DFT results

[r²SCAN+rVV10] otherwise hydrogen-terminated Si(111) surface, reaction SiCl4(g) → SiCl3* + Cl* (dissociative adsorption) at two neighbouring top atoms (bare Si and bare Si), surface supercell of 1.15 nm²: transition-state interatomic distance of the Si–Si bond made in the reaction = 3.07 Å, transition-state interatomic distance of the Cl–Si bond made in the reaction = 3.06 Å, d(Si–Cl) at the TS (bond cleaved) = 2.09 Å, lower bound on ν_imag at the transition state = 124 cm⁻¹